Calculated properties

cubic boron nitride (BN) [F-43m], Si_B-Vac_N, charge -1, spin 1/2, about C1 symmetry, nucleus: B with 3 N at 1.54 to 1.61 Å and 1 Si at 2.02 Å, 2.7 Å from the atom with the most spin by PBEsol on HSE06 geometries -> isotropic ¹¹B hyperfine coupling constant 48.5 MHz, A_dip(¹¹B) (A∥ = A_iso + 2A_dip) 7.26 MHz, e²qQ/h for ¹¹B -1.88 MHz, atomic spin population (Voronoi partitioning) 0.095 electrons